compound; space group; functional; result
BaCr(AsO4)2; C2/m; HSE06; calculated least direct gap 2.42 eV
ZnSr2Ba; P4/mmm; r2SCAN; "field gradient's asymmetry (Ba) 0.00; field gradient's asymmetry (Sr) 0.00; field gradient Vzz (Zn) 1.32 ×10²¹ V/m²; field gradient's asymmetry (Zn) 0.00; quadrupole coupling size (Zn) 3.88 MHz; highest NQR line (Zn) 1.16 MHz"
Al2Pd5Ti; I4/mmm; r2SCAN; states at the Fermi level 0.35 per eV per atom
C9H4S4; C2/c; r2SCAN+rVV10 shifted to the HSE06 gap; "refractive index at 589 nm (along b) 1.97; refractive index at 589 nm (nearly perpendicular to the bc plane) 2.32; refractive index at 589 nm (at 7° from c) 2.62"
GaNi2Ca2C; Immm; r2SCAN; "electrons per atom (filled shells, Ni 3d) 8.8; band centre from the Fermi level (filled shells, Ni 3d) -2.33 eV; electrons per atom (filled shells, Ga 4s) 1.5; band centre from the Fermi level (filled shells, Ga 4s) -6.77 eV; electrons per atom (filled shells, Ga 4p) 2.9; band centre from the Fermi level (filled shells, Ga 4p) -2.46 eV"
C8H14N4O4S2Zn; C2/c; r2SCAN; r2SCAN gap without the coupling 2.82 eV
Mn6OF11; C2; r2SCAN+U; "elastic constant (C11) 156 GPa; elastic constant (C12) 57.1 GPa; elastic constant (C13) 98.8 GPa; elastic constant (C22) 202 GPa; elastic constant (C23) 59.7 GPa; elastic constant (C33) 156 GPa"
Al4AuAg3Sr2; P-4m2; r2SCAN; "width of hyperbolic range 0.00 eV; mean interband ε2 from 800 to 2500 nm 35"